Calculated properties

* tetragonal HfNTa in P4/nmm, He interstitial: DFT-r2SCAN binding energy of one added He atom -3.73 eV, volume that one added He atom takes up 7.1 Å³, change of the cell's net moment with one He atom added 0.00 μB
* CaAu3Ga3 in P21/m, interstitial He: DFT-r2SCAN binding energy of one added He atom -1.36 eV, volume that one added He atom takes up 12.8 Å³, change of the cell's net moment with one He atom added 0.00 μB
* cubic GdNaO₈Pd₆ in Pm3̄, He interstitial: DFT-r2SCAN (remark: in a cell of 16 atoms) binding energy of one added He atom -1.64 eV, volume that one added He atom takes up 4.8 Å³
* Hf4AuC2N in R-3m, interstitial He: DFT-r2SCAN binding energy of one added He atom -2.34 eV, volume that one added He atom takes up 4.4 Å³, change of the cell's net moment with one He atom added 0.00 μB
* RhZn in Pm-3m, interstitial He: DFT-r2SCAN (remark: in a cell of 16 atoms) binding energy of one added He atom -3.90 eV, volume that one added He atom takes up 9.3 Å³
* Cr3Si-type Nb₃Si, He interstitial: DFT-r2SCAN binding energy of one added He atom -3.04 eV, volume that one added He atom takes up 6.9 Å³, change of the cell's net moment with one He atom added 0.00 μB
* hexagonal C₂SiTa₃ in P6₃/mmc, He interstitial: DFT-r2SCAN (remark: with the framework broken) binding energy of one added He atom -3.10 eV
* CaRh4Ge6 in I-42m, interstitial He: DFT-PBEsol binding energy of one added He atom -1.35 eV, volume that one added He atom takes up 3.6 Å³, change of the cell's net moment with one He atom added 0.00 μB
* monoclinic Ba₂LaO₆Ru in C2/m, He interstitial: SCAN binding energy of one added He atom -1.11 eV, volume that one added He atom takes up 4.9 Å³, change of the cell's net moment with one He atom added 0.00 μB
* orthorhombic STi₂ in Pnnm, He interstitial: DFT-r2SCAN binding energy of one added He atom -2.50 eV, volume that one added He atom takes up 6.7 Å³, change of the cell's net moment with one He atom added 0.00 μB
* hexagonal Hf₅Si₃ in P6₃/mcm, He interstitial: DFT-r2SCAN binding energy of one added He atom -2.41 eV, volume that one added He atom takes up 4.7 Å³, change of the cell's net moment with one He atom added 0.00 μB
* rhombohedral MgOSc₂ in R3̄m, He interstitial: DFT-r2SCAN binding energy of one added He atom -1.87 eV, volume that one added He atom takes up 5.8 Å³, change of the cell's net moment with one He atom added 0.00 μB
* Al7C3N3 in P63mc, interstitial He: DFT-r2SCAN binding energy of one added He atom -1.79 eV, volume that one added He atom takes up 3.1 Å³, change of the cell's net moment with one He atom added 0.00 μB
* orthorhombic Fe₁₄MnSi in Cmmm, He interstitial: DFT-r2SCAN binding energy of one added He atom -4.19 eV, volume that one added He atom takes up 8.4 Å³, change of the cell's net moment with one He atom added 1.11 μB
* orthorhombic NiRu₅ in Amm2, He interstitial: DFT-r2SCAN (remark: in a cell of 24 atoms) binding energy of one added He atom -4.31 eV, volume that one added He atom takes up 5.8 Å³
* Ni7AsP2 in Cc, interstitial He: DFT-r2SCAN (remark: in a cell of 20 atoms) binding energy of one added He atom -1.92 eV, volume that one added He atom takes up 13.4 Å³
* orthorhombic CoNi₂ in Immm, He interstitial: DFT-r2SCAN binding energy of one added He atom -4.73 eV, volume that one added He atom takes up 8.0 Å³, change of the cell's net moment with one He atom added -0.12 μB
* rhombohedral N₃ScW in R3c, He interstitial: DFT-r2SCAN binding energy of one added He atom -1.43 eV, volume that one added He atom takes up 5.9 Å³, change of the cell's net moment with one He atom added 0.00 μB
* tetragonal PdTa in P4/nmm, He interstitial: DFT-r2SCAN (remark: in a cell of 16 atoms) binding energy of one added He atom -4.16 eV, volume that one added He atom takes up 9.1 Å³
* orthorhombic NbW₅ in Cmmm, He interstitial: DFT-r2SCAN (remark: sensitive to the k-mesh) binding energy of one added He atom -5.49 eV
* monoclinic C₄HfSc₅ in C2/m, He interstitial: DFT-r2SCAN (remark: in a cell of 20 atoms) binding energy of one added He atom -1.32 eV, volume that one added He atom takes up 1.9 Å³
* rhombohedral Fe₇Pt₆ in R3̄m, He interstitial: DFT-r2SCAN binding energy of one added He atom -4.10 eV, volume that one added He atom takes up 11.9 Å³, change of the cell's net moment with one He atom added 0.93 μB
* tetragonal Nb₄O₆Sr in P4/mmm, He interstitial: DFT-r2SCAN binding energy of one added He atom -1.19 eV, volume that one added He atom takes up 2.2 Å³, change of the cell's net moment with one He atom added 0.00 μB
* rutile (titanium(IV) oxide), He interstitial: DFT-r2SCAN binding energy of one added He atom -1.86 eV, volume that one added He atom takes up 4.4 Å³, change of the cell's net moment with one He atom added 0.00 μB
* monoclinic C₂Hf₂Nb in C2/c, He interstitial: DFT-r2SCAN binding energy of one added He atom -2.80 eV, volume that one added He atom takes up 3.8 Å³, change of the cell's net moment with one He atom added 0.00 μB
* monoclinic CHf₄O in P2₁/c, He interstitial: DFT-r2SCAN binding energy of one added He atom -2.87 eV, volume that one added He atom takes up 4.2 Å³, change of the cell's net moment with one He atom added 0.00 μB
* tetragonal B₂Nb₃ in P4/mbm, He interstitial: DFT-r2SCAN binding energy of one added He atom -4.31 eV, volume that one added He atom takes up 4.5 Å³, change of the cell's net moment with one He atom added 0.00 μB
* monoclinic As₄Li₅ in C2/m, He interstitial: DFT-r2SCAN binding energy of one added He atom -0.84 eV, volume that one added He atom takes up 6.5 Å³, change of the cell's net moment with one He atom added 0.00 μB
* SrGd2O4 in Pnma, interstitial He: DFT-r2SCAN binding energy of one added He atom -1.07 eV, volume that one added He atom takes up 3.7 Å³, change of the cell's net moment with one He atom added 0.00 μB
* wurtzite indium mononitride in P6₃mc, He interstitial: DFT-r2SCAN binding energy of one added He atom -1.15 eV, volume that one added He atom takes up 2.9 Å³, change of the cell's net moment with one He atom added 0.00 μB
* tetragonal ordered Cd₀.₅Zn₀.₅Te in P4̄m2, He interstitial: r2SCAN+rVV10 binding energy of one added He atom -0.36 eV, volume that one added He atom takes up 4.0 Å³, change of the cell's net moment with one He atom added 0.00 μB
* tetragonal Al₄BaMg₈ in I4/mmm, He interstitial: revTPSS binding energy of one added He atom -1.68 eV, volume that one added He atom takes up 11.3 Å³, change of the cell's net moment with one He atom added 0.00 μB